Computed values

When an In atom (bonded to 6 O; 3.03 Å from the defect) at an O vacancy with one H 3.4 Å away (charge -1; as H on metal; the missing O was bonded to 3 In and 1 Zn; the metals nearest to the vacant site are Zn at 1.6 Å, In at 1.9 Å, In at 1.9 Å, In at 2.8 Å and In at 3.4 Å) in amorphous ternary oxide containing indium and zinc in a mole ratio of 1 to 1 is calculated with r²SCAN (remark: not checked against measurements; a learned potential made the glass; it may ionize in a larger cell; metals trap two of the electrons, and in HSE06 such forms are almost never as stable as charge +1; without the cell's charged background, about 0.2 eV higher per unit of positive charge; with the core hole its sign may differ), the initial-state In 1s binding-energy shift (relative to its element's mean in the defect-free film) is 0.42 eV and the initial-state In 1s binding-energy shift (relative to the same atom without the defect) is 0.29 eV.
We ran HSE06 on a nitrogen atom occupying an oxygen lattice site next to a germanium atom occupying a lanthanum lattice site in hexagonal La2O3 in P-3m1 (charge +1, spin 1/2, on the O site with 4 La at a mean 2.39 Å, about C1 symmetry, nucleus: La with 6 O at 2.35 to 2.75 Å and 1 N at 2.61 Å, 2.61 Å from the atom with the most spin) (remark: this charge is never the stable one; the isotropic part lacks core polarization) and found that its isotropic ¹³⁹La hyperfine coupling a is 2.57 MHz and its axial ¹³⁹La hyperfine coupling b (A∥ = a + 2b) is 7.66 MHz.
We ran rev-vdW-DF2 on bond cleavage in adsorbed SiBrCl2 yielding SiCl2* + Br* on the Mo/Si termination of tetragonal MoSi2(110) (remark: not checked against measurements) and found that its reaction energy (each species adsorbed separately) is -0.11 eV.
We ran PBE0-D3(BJ)//ωB97X-D3(BJ) on the pre-reaction complex of the gas-phase ligand exchange Mo(CH3)3Cl2 + Al(CH3)3 → Mo(CH3)4Cl + Al(CH3)2Cl (calculated as a doublet) (remark: not checked against measurements) and found that its enthalpy at 298 K relative to the separated reactants is -44.8 kJ/mol.
When an excess Ni atom in non-crystalline Al2SiO5 (charge state +1, E_F at midgap, averaged over the lowest-energy site of each cell) is calculated with PBEsol on r2SCAN geometries (remark: not checked against measurements; a learned potential made the glass), the solution energy (against bulk Ni) is 2.00 eV and the solution energy (against a free Ni atom) is -3.46 eV.
We ran r2SCAN with half a core hole on an O atom (neighbours Zn at 1.93 Å (which has 4 O), Zn at 1.98 Å (4 O), Zn at 2.05 Å (4 O), In at 2.23 Å (6 O)) in amorphous ternary oxide containing indium and zinc in a mole ratio of 1 to 2 (sample 4, generated by quenching, no defect introduced, smeared by 1 eV, energy axis anchored to the peak position measured for ZnO) (remark: not checked against measurements; a learned potential made the glass) and found that its peak cross-section of the O K-edge absorption (1st of 2 peaks) is 1.17 Mb and its peak cross-section of the O K-edge absorption (2nd of 2 peaks) is 0.57 Mb.
We ran rev-vdW-DF2//r2SCAN+rVV10 on the reaction OH* + H2O2 → OOH* + H2O (surface group's replacement) on hydroxylated wurtzite ZnO(0001), with 5.6 bridging OH per nm² (1.08 nm² cell) (remark: not checked against measurements; the polar slab has an unscreened field; the product isn't quite the equation's) and found that its reaction energy (from the separated reactants to the separated products) is -0.68 eV, its reaction energy (from the separated reactants to the adsorbed products, before desorption) is -1.52 eV and its desorption energy of the gaseous product is 0.85 eV.
When a beryllium atom occupying an aluminum lattice site in w-AlN (charge 0, spin 1/2, about C3v symmetry, nucleus: N with 1 Be at 1.72 Å and 3 Al at 1.89 to 1.91 Å, 3.23 Å from the atom with the most spin, mean of 3 alike) is calculated with r2SCAN on HSE06 geometries (remark: in a test radical the isotropic part was over 25% off the all-electron value), the isotropic ¹⁴N hyperfine coupling a is 2.93 MHz and the axial ¹⁴N hyperfine coupling b (A∥ = a + 2b) is 1.68 MHz.
When an O atom (of a hydroxyl; neighbours Zn at 2.05 Å (which has 4 O), Ga at 2.08 Å (5 O), Zn at 2.15 Å (4 O); H at 0.978 Å; 0.98 Å from the defect) at interstitial H (charge +1; as a hydroxyl; nearest metals Zn at 2.4 Å, Ga at 2.4 Å, Zn at 2.4 Å, Ga at 2.6 Å and Zn at 3.0 Å) in amorphous ternary oxide containing gallium and zinc in a mole ratio of 1 to 1 is calculated with r2SCAN ΔSCF (remark: a learned potential made the glass; without the cell's charged background, about 0.2 eV higher per unit of positive charge), the core-level O 1s binding-energy shift (relative to its element's mean in the defect-free film) is 1.57 eV.
We ran r2SCAN-D4/SMD//B3LYP-D4 on aqueous Zr–N bond scission via acid hydrolysis with H3O⁺ in a Zr(OH)3-NH2 cluster representing the oxidized surface of zirconium nitride (1 M etchant, +3 explicit H2O, hydrolytic cleavage) (remark: this method missed its lab check; includes the metal's uptake of water; the metal may hold too few waters) and found that its Gibbs energy of the transition state relative to the separated reactants (Zr-N breaks and H transfer, 25 °C) is -68.4 kJ/mol and its Gibbs energy of the product complex relative to the separated reactants (25 °C) is -128.5 kJ/mol.
We ran PBEsol on Co in P63/mmc (in hydrostatic tension) (remark: past the first instability in PBEsol) and found that its strain energy (at 20% mean linear strain) is 1445.8 meV/atom.
When an ordered monolayer of the phosphonic acid C10H6F17O3P (R-PO(OH)2 → RPO3H* + ½ H2, R = 1H,1H,2H,2H-perfluorodecyl) on bare Re(0001) substrate (molecular coverage 3.81 nm⁻², 1 per periodic cell) is calculated with optB88-vdW on rev-vdW-DF2 geometries (remark: not checked against measurements), the reaction energy per molecule (from the uncoated surface and the gas, negative if favourable) is -3.41 eV.
When the elementary step CH3CH(CH3)CH3* → CH3CH(CH2)CH3* + H* on D0₂₃-type ZrAl3(110) with Al termination is calculated with rev-vdW-DF2, the C-H distance in the transition state (breaking bond) is 1.61 Å, the magnitude of the transition state's imaginary frequency (rigid slab) is 1227 cm-1, the net Bader charge on the adsorbate in the transition state is -0.91 e and the zero-point correction to the forward barrier is -0.18 eV.
When the etch step (*Ge)2(*GeH)Ge(OH) + HF(g) + HF(g) → (*Ge)(*GeH)GeF(OH) + *GeH + HF(g) (HF breaking the Ge-Ge back bond, with a second HF as the proton's relay) on OH/H-terminated Ge(100)-(2×1) (one of each per dimer, all OH on one side of the row) (at the Ge initially bonded to O at 1.80 Å and to Ge at 2.44, 2.45 and 2.52 Å, breaking its 2.44 Å bond, 1.28 nm² cell) is calculated with r2SCAN+rVV10, the change in the cell's outward dipole (after the step, with any gaseous product gone, from the surface before the step) is -0.24 e Å.
When interstitial O in a-InGaZnO4 at a reduced density of 4.75 g/cm³ (where the defect of charge 0 is a peroxide species, first O coordinated to Zn at 1.92 Å and In at 2.20 Å, second to In at 2.14 and 2.31 Å) is calculated with r²SCAN (remark: a learned potential made the glass; not checked against measurements, and a related check on crystals missed; a single hole may be bound too weakly; one site in one model; includes a lasting rearrangement of the glass), the effective correlation energy U is -0.93 eV.
When As on Al's site in GaAlSb2 in P-4m2 (an ordered alloy) is calculated with DD-RSH-CAM (remark: a charge may not be stable; spin-orbit coupling matters here, and is left out), the transition level above valence band (+2/+1) is 0.23 eV and the transition level below conduction band (+2/+1) is 0.93 eV.